DFT results

Formula, System, Theory, Remark, Direction-averaged optical permittivity
"monoclinic Hf₀.₇₅Zr₀.₂₅O₂, space group P21/c, doped with gadolinium (6.25% of cation sites) and containing 1.56% compensating oxygen vacancies", "cell and ions relaxed to zero stress, single Hf₂₃Zr₇Gd₂O₆₃ SQS cell", HSE06 hybrid DFT, not checked against measurements, 4.26